Simulation summary

* MoSSe, P substituting for S in a sheet, under +1% of biaxial strain in its plane, 1 in 12: GGA-PBEsol total magnetic moment per cell 1 μ_B, maximum local spin moment 0.200 μ_B